First-principles data

| compound | symmetry | system | method | remark | result |
|---|---|---|---|---|---|
| Zr4GaCdC2 | #187 | - | SevenNet-l3i5 (machine-learned potential) | - | mean atomic volume 18.0 A^3/atom |
| YTaN2O | #14 | - | MACE-MPA-0 (machine-learned potential) | - | mean atomic volume 12.8 A^3/atom |
| Mn2FeAs | #216 | - | BEEF-vdW | doubtful: it includes the strain energy of another functional's geometry | formation energy from the elements -0.05 eV per atom |
| Ti2RuNiBi2 | I-42d | +1.6% biaxial strain in the (001) plane | r2SCAN+SOC | - | electron effective mass 0.99 mₑ |
| Ca2PdAu3In2 | #156 | at 1 GPa | r2SCAN+SOC | - | mean atomic volume 21.4 A^3/atom |
| MnFeZn4 | #71 | - | vdW-DF-cx | - | theoretical bandgap energy 0.00 eV |
| Sr2CuO2ClBr | #107 | - | MACE-MPA-0 (machine-learned potential) | - | mean atomic volume 19.9 A^3/atom |
| SrMgAl4 | P6/mmm | - | PBEsol | - | formation energy from the elements -0.14 eV per atom |
| Mg3In2P4 | #15 | at 6 GPa | PBE0 | - | theoretical bandgap energy 2.24 eV |
| Co3Cu | Pmmn | - | SevenNet-l3i5 (machine-learned potential) | - | B0 228 GPa |
| TiSnPtSe6 | #156 | - | MS1 | doubtful: it includes the strain energy of another functional's geometry | formation energy from the elements -0.61 eV per atom |
| MgLa3N | #47 | - | optB86b-vdW | - | mean atomic volume 27.3 A^3/atom |